Calculated properties

crystal & symmetry & system & functional & remark & result \\
\hline
AlAu2 & #62 & (0 0 1)-oriented surface, t_film = 8.9 Å & r2SCAN & doubtful & WF 4.7 eV \\
Au3Na2KP2 & #166 & - & r2SCAN & - & bulk elastic modulus 35 GPa \\
GaIr2Ti8 & #12 & (1 1 0)-oriented surface, t_film = 4.1 Å & HSE06 & - & calculated band-gap energy 0.0 eV \\
In3Se4 & #12 & - & PET-OMat-S (machine-learned potential) & - & bulk elastic modulus 36 GPa \\